Computed values

When C2H4* dissociation to 2 CH2* on Ru(10-11) is calculated with RPBE//rev-vdW-DF2 (remark: not checked against measurements), the ΔE_rxn (species adsorbed separately) is -0.23 eV.
We ran RPBE//r2SCAN+rVV10 on initially clean amorphous InGaZnO4 with 15.5 adsorbed H atoms per nm² (periodic surface cell, 1.16 nm² in area) (remark: a rebuilt layer, which a real surface needn't reach; electrons probably enter the slab's conduction band, so it's sensitive to the cell and method; one patch of a glass that a learned potential made) and found that its shift of the vacuum level from the unmodified surface, relative to the potential deep in the slab is -0.62 eV.